Formula & Symmetry & System & Theory & Remark & Result \\
\hline
TaNO & I41md & (110) surface, 9.7 Å film & DFT (PBEsol) & - & ionisation energy 6.4 eV \\
RhPdO$_2$ & #166 & (10$\bar{1}$0)-oriented surface, 5.2 Å film & r2SCAN meta-GGA & - & nearest-neighbor distance averaged over all atoms 1.953 Å; film thickness measured between the outermost atomic centers 4.763 Å; shortest nearest-neighbor distance 1.866 Å \\
VTi3C3N & R3m & (11-20) surface, 7.5 Å film & MS-B86bl & doubtful: it includes the strain energy of another functional's geometry & surface energy 3.3 J m-2 \\
PtPdSi$_2$ & #26 & (010)-oriented surface, 18.0 Å film & DFT (PBEsol) & - & WF 4.8 eV \\
FrPbCO$_3$F & #187 & (11$\bar{2}$0)-oriented surface, 10.8 Å film & N12-SX & - & ionisation energy 6.2 eV \\
SrInP & #129 & (100)-oriented surface, 10.7 Å film & r2SCAN meta-GGA & - & surface energy 0.8 J m-2 \\
PtPd2Al & I4/mcm & (101) surface, 11.1 Å film & EAM (force field) & doubtful & surface energy 1.6 J m-2 \\
In$_7$GeN$_6$As$_2$ & #25 & far pair & HSE03 & - & N(E) within ~0.4 eV of E$_F$ 0.103 states/eV per atom \\